Simulation summary

crystal & symmetry & theory & free-carrier plasma frequency [eV] & Fermi velocity vF (rms) [×10⁵ m/s] & ρ0λ product [×10⁻¹⁶ Ω m²] & minimum unscreened plasma frequency [eV] & highest plasma frequency ωp in any direction [eV] & figure of merit ρλ along the optimal transport axis [×10⁻¹⁶ Ω m²] \\
\hline
YbCu2Si2 & I4/mmm & r²SCAN & 4.67 & 5.04 & 11.8 & 4.39 & 5.19 & 9.16 \\
Y2MgIr & P4/mmm & r²SCAN & 4.24 & 4.90 & 14.5 & 3.24 & 4.66 & 12.9 \\
Zr2Cu2Ga & P4/mbm & r²SCAN & 3.00 & 3.02 & 17.6 & 2.31 & 4.04 & 9.89 \\
Mg3Ru3Ge2Si & P-62m & r²SCAN & 2.91 & 3.47 & 21.6 & 2.14 & 4.03 & 11.2 \\
Ti5NbCo6 & Immm & r²SCAN & 3.45 & 3.00 & 14.3 & 3.32 & 3.64 & 13.0 \\
BaIn2Al2 & I4/mmm & r²SCAN & 3.95 & 8.93 & 29.7 & 2.44 & 4.52 & 23.5 \\
MgAg4 & C2/m & r²SCAN & 8.17 & 12.8 & 9.71 & 7.87 & 8.64 & 8.81 \\
MgRh6In5 & Cmmm & r²SCAN & 4.48 & 7.97 & 21.8 & 4.30 & 4.73 & 19.2 \\